## 3C-SiC (space group F-43m), interstitial B, charge +1, no free-carrier scattering, 1e20 defects/cm³
HSE06 (partly with r2SCAN force constants) + T-matrix and Boltzmann transport results
remark: the same calculation in r2SCAN missed its lab check on dopants that give free carriers; the defect's scattering is probably a little low; may not be converged in the phonon mesh; from a small supercell, whose images affect the defect strongly
drop in κ_lat at T = 300 K: 41 %
extra thermal resistivity at T = 300 K: 1.3 m K/kW